Task: estimate the PBEsol result for Ag2TeI4 (I4/m) (+1.6% biaxial strain in the (100) plane).
Answer: softest optical mode frequency at q = 0 (negative if unstable) 32.99 cm-1

Task: estimate the LDA result for Ca2IrInN (P4/mmm).
Answer: volume per atom 18.6 A^3/atom

Task: estimate the optB88-vdW result for MgCd3TeS2Se (Pm) (remark: doubtful: it includes the strain energy of another functional's geometry).
Answer: ΔH_mix relative to MgCd3S3Se (Pm) and MgCd3Te3Se (Pm) 20.93 meV per atom

Task: estimate the r2SCAN result for MgBe4CdTe6 (P3).
Answer: ΔEf -0.52 eV atom⁻¹

Q: What does PBEsol give for LuScIn4S8 (C2/m) (-2% isotropic strain within the (010) plane)?
A: The DOS near EF (about ±0.4 eV) is 0.379 states/eV per atom, the E(ε) − E(0) is 4.124 meV per atom and the mean in-plane stress σ∥ (positive = tensile) is -1.335 GPa.

Task: estimate the LDA result for ScSeF (P63/mmc).
Answer: θD from elastic constants 455.1 K

Task: estimate the PBEsol result for Li2TaNbO6 (P1).
Answer: εs 14.6

Q: What does PET-MAD-S 1.6 (machine-learned potential) give for Ca4Ru3IrGa2Si2 (Fmm2)?
A: The volume per atom is 21.0 A^3/atom.

Q: What does HSE06 give for Al4GaN5 (Immm)?
A: The calculated band-gap energy is 4.55 eV.

Q: What does LDA give for CuNiSn4 (P4/mmm)?
A: The ΔEf is -0.02 eV atom⁻¹.

Task: estimate the LAK result for AuAlS2 (P2/c) (remark: doubtful: it includes the strain energy of another functional's geometry).
Answer: ΔEf -0.85 eV atom⁻¹

Q: What does Hartree-Fock give for Li6YLuAs4 (C2/m)?
A: The VRH shear modulus G is 46.22 GPa, the VRH-averaged elastic modulus E is 108.2 GPa, the Γ-point frequency of the computational cell's topmost phonon branch is 449.1 cm-1, the ΔH_mix relative to Li3YAs2 (P-3m1) and Li3LuAs2 (P-3m1) is 0.395 meV per atom, the Poisson's ratio from the Hill-averaged bulk and shear moduli is 0.170 and the polycrystalline P-wave velocity is 5.103 km/s.